Formula & Symmetry & Case & Method & Remark & Result \\
\hline
hexagonal BaCl$_{2}$ & - & - & GW (G0W0 from PBE) & - & calculated direct band gap 6.757 eV \\
W$_{2}$Ta$_{2}$Ge$_{3}$Si$_{5}$ & Pm & +3.6% uniaxial strain along [001] & BLYP & - & D(E) averaged from about 0.4 eV below to about 0.4 eV above E$_{F}$ 0.279 states/eV per atom \\
Cs4Ge3S3 & Fmm2 & at 1.5 GPa & CHGNet 0.3.0 (machine-learned potential) & - & volume per atom 33 Å^3/atom \\
ordered Ti$_{0.75}$Zr$_{0.25}$O$_{2}$ & Amm2 & - & PBE & - & bulk modulus B$_{0}$ 47 GPa \\
Al$_{3}$Ga$_{5}$As$_{4}$Sb$_{4}$ & Cm & - & SevenNet-l3i5 (machine-learned potential) & - & lowest q = 0 optical phonon frequency ν$_{opt}$ (minus sign if imaginary) 39.84 cm⁻¹ \\
CrPS$_{4}$ & C2/m & -2.25% biaxial strain in the (001) plane & RPBE & - & net spin moment 0.5 μ_B/atom \\
Ti3CN2 & P-3m1 & +1.5% biaxial strain in the (0001) plane & r2SCAN & without LO-TO splitting & highest phonon wavenumber at q = 0 (without LO–TO splitting) 641 cm⁻¹ \\
MoVO$_{5}$ & - & atomically thin sheet & HSE03 & doubtful & maximum site-projected spin moment 0.643 μ_B \\
BiNbTe2 & No. 164 & - & PBE & - & ΔE$_{f}$ -0.1 eV per atom \\
Co$_{4}$MnB$_{2}$Si & I4/mcm & - & PBE & - & net spin moment 0.6 μ_B/atom \\
PtMoK$_{4}$F$_{12}$ & R$\bar{3}$m & - & r2SCAN & - & maximum site-projected spin moment 1.093 μ_B \\
WNbSSe$_{3}$ & P3m1 & +2% biaxial strain in the (0001) plane, other dimensions held & PBE & - & D(E) averaged from about 0.2 eV below to about 0.2 eV above E$_{F}$ 0.504 states/eV per atom \\